First-principles data

[transition-state theory on r2SCAN+rVV10] a-SiCN:H with 39 at.% H (modeled as Si36N22C28H54), reaction Si-H + CH3OH → Si-OCH3 + H2 of one molecule with one Si-H bond, r(Si–H) = 1.5 Å, one bond selected for low ETS, attacked Si CN = 2 (H) + 1 (N) + 1 (C), leaving H CN = 1 (Si) (remark: not checked against measurements; the glass is a bond-switching model; no tunnelling or back reaction): log10 of the pre-exponential factor in s⁻¹ at 25 °C, including the zero-point contribution = 12.7, log10 of the rate constant in s⁻¹ from the pre-reaction complex at 400 °C = 0.5, log10 of the reaction rate per bond in s⁻¹ at 400 °C, in equilibrium with the gas at 1 bar = -2.0, log10 of the pre-exponential factor in s⁻¹ at 400 °C, including the zero-point contribution = 11.5, log10 of the rate constant in s⁻¹ from the pre-reaction complex at 900 °C = 4.9, log10 of the reaction rate per bond in s⁻¹ at 900 °C, in equilibrium with the gas at 1 bar = 0.9
[transition-state theory on r2SCAN+rVV10] Si27C18O45H54 model of porous organosilicate glass (SiCOH) with two methyls for every three silicon atoms, reaction Si-O + H2 → Si-H + H-O of one molecule with one Si-O bond, scission of one 1.62 Å bond chosen for its low-lying transition state, with 3 O and 1 C around the attacked silicon and 2 Si subtending 136° at the leaving oxygen (remark: not checked against measurements; the glass is a bond-switching model; no tunnelling or back reaction): log10 of the pre-exponential factor in s⁻¹ at 25 °C, including the zero-point contribution = 9.4, log10 of the rate constant in s⁻¹ from the pre-reaction complex at 400 °C = -10.1, log10 of the reaction rate per bond in s⁻¹ at 400 °C, in equilibrium with the gas at 1 bar = -12.6, log10 of the pre-exponential factor in s⁻¹ at 400 °C, including the zero-point contribution = 9.4, log10 of the rate constant in s⁻¹ from the pre-reaction complex at 900 °C = -1.9, log10 of the reaction rate per bond in s⁻¹ at 900 °C, in equilibrium with the gas at 1 bar = -4.4
[transition-state theory on r2SCAN+rVV10] hydrogenated amorphous silicon carbide (SiC:H) with 42% H (modelled as Si40C44H60), reaction Si-CH3 + H2O → Si-OH + CH4 of one molecule with one Si-CH3 bond, at one 1.85 Å bond picked for a low transition state, with the attacked Si bonded to 4 C, and the leaving C to 3 H and 1 Si at angles of 105°, 111° and 116° to the bond (remark: not checked against measurements; the glass is a bond-switching model; no tunnelling or back reaction): log10 of the pre-exponential factor in s⁻¹ at 25 °C, including the zero-point contribution = 14.0, log10 of the rate constant in s⁻¹ from the pre-reaction complex at 400 °C = -3.2, log10 of the reaction rate per bond in s⁻¹ at 400 °C, in equilibrium with the gas at 1 bar = -6.6, log10 of the pre-exponential factor in s⁻¹ at 400 °C, including the zero-point contribution = 12.8, log10 of the rate constant in s⁻¹ from the pre-reaction complex at 900 °C = 3.3, log10 of the reaction rate per bond in s⁻¹ at 900 °C, in equilibrium with the gas at 1 bar = -1.4